Formula & System & Theory & Remark & Result \\
\hline
amorphous In-Ga-Zn oxide (In:Ga:Zn = 1:1:4) & O atom (of a hydroxyl; neighbours Ga at 1.92 Å (which has 4 O), Zn at 2.11 Å (5 O), Zn at 2.19 Å (4 O); H at 0.987 Å; 0.99 Å from the defect) at interstitial H (charge -1; as a hydroxyl; nearest metals Ga at 2.5 Å, Zn at 2.6 Å, Zn at 2.6 Å, Zn at 2.9 Å and Ga at 2.9 Å) & LAK ΔSCF on r2SCAN geometries & a learned potential made the glass; it may ionize in a larger cell; metals trap two of the electrons, and in HSE06 such forms are almost never as stable as charge +1; without the cell's charged background, about 0.2 eV higher per unit of positive charge & core-level O 1s binding-energy shift (relative to its element's mean in the defect-free film) 1.80 eV \\
clean In$_{0.5}$Ga$_{0.5}$As(110) & C atom (bonded to 3 F and C; one of 2 alike) of intact adsorbed hexafluoroacetylacetone (enol), adsorbed at an areal density of 0.69/nm² & r2SCAN on r2SCAN+rVV10 geometries & the alloy is an ordered stand-in & Bader charge of C (ground state) 1.85 e; range of the initial-state C 1s shifts over the like atoms (highest less lowest) 0.18 eV \\
the aqueous conversion of [Ce(C2H5NO2)2(OH)2(H2O)4]²⁺ (dodecahedral, singlet, ligand bound by 2 carboxyl O, protonated at amine N ×2) to [CeO(C2H5NO2)2(H2O)3]²⁺ (octahedral, singlet, ligand bound by 2 carboxyl O, protonated at amine N ×2) & balanced by liquid water; ligand, in any protonation state: glycinate & ωB97M-V/SMD//B3LYP-D4 with 12 explicit outer waters and a learned potential's vibrations & not checked against measurements; unsure by about 10 kJ/mol & standard Gibbs energy change at 25 °C 5.0 kJ/mol \\
amorphous In-Zn oxide (In:Zn = 1:1) & In atom (bonded to 6 O; 2.92 Å from the defect) at interstitial H (charge -1; as H on metal; nearest metals Zn at 1.6 Å, Zn at 1.6 Å, In at 2.9 Å, In at 2.9 Å and In at 3.2 Å) & LAK on r2SCAN geometries & such values missed their lab check, which had only other elements; a learned potential made the glass; usually not the lowest form at this charge; includes a lasting rearrangement of the glass & quadrupole coupling C_Q of ¹¹⁵In 142 MHz \\